First-principles data

compound & space group & functional & bulk modulus [GPa] \\
\hline
monoclinic PbBiMn₂AlO₈ & C2/m & r2SCAN+U+rVV10 & 96 \\
monoclinic Na₃Sc₇Zr₃S₁₅ & Cm & r²SCAN & 52 \\
trigonal RbHf₁₂B₁₆Bi₇ & P3m1 & r2SCAN+rVV10 & 58 \\
Ba4Zn2O & I4/mmm & r²SCAN & 26 \\
triclinic Mg₁₃Mn₁₇O₄₈ & P-1 & r2SCAN+U & 141 \\
triclinic Ce₃(PO₄)₄ & P-1 & r2SCAN+U & 77 \\
orthorhombic Ni₅Ga₂N & Cmmm & r²SCAN & 196 \\
trigonal YInAs₂ & P3m1 & r²SCAN & 60 \\
triclinic Cs₄Li₄Cu₂Ga₂Se₅S₃ & P1 & r²SCAN & 28 \\
orthorhombic Cs₃LiSi₄ & Pnma & r²SCAN & 17 \\
orthorhombic WMo₂Ni₃Pd₃ & Pbcm & r²SCAN & 251 \\
orthorhombic CsCuZnHfS₄ & Ama2 & r2SCAN+rVV10 & 23 \\
hexagonal LaNi₂Rh₃ & P6/mmm & r²SCAN & 176 \\
cubic MnRhSb & F-43m & r²SCAN & 121 \\
orthorhombic Si₂O₃Se & Ima2 & r²SCAN & 26 \\
Bi12GaO20 & I23 & r²SCAN & 60 \\
PrMnNi4 & Cmmm & r²SCAN & 133 \\
hexagonal NaBeN & P6₃/mmc & r²SCAN & 107 \\
Co2SeS3 & Pm & r²SCAN & 112 \\
cubic Cs₂KYH₆ & Fm-3m & r²SCAN & 17 \\
ZnBe4O5 & Cmc21 & r²SCAN & 206 \\
Cd14TiSe16 & P-42m & r2SCAN+rVV10 & 46 \\
NaInSnTeSe6 & C2 & r2SCAN+rVV10 & 25 \\
tetragonal YSc₄SbAs₄ & I4/m & GGA-PBEsol & 85 \\
cubic Ti₂B & Fm-3m & r²SCAN & 137 \\
tetragonal TlAg₂InS₄ & I-4 & r2SCAN+rVV10 & 60 \\
orthorhombic CuBS₂ & Pna2₁ & r²SCAN & 120 \\
tetragonal La₃Ru₄Ge₄ & I4/mmm & r²SCAN & 85 \\
KTi3N4 & R-3m & r²SCAN & 183 \\
hexagonal Zr₃C₂Sb & P6₃/mmc & r²SCAN & 163 \\
LaPrSn6 & Fm-3m & r²SCAN & 60 \\
monoclinic MgInF₅ & C2/c & r²SCAN & 94 \\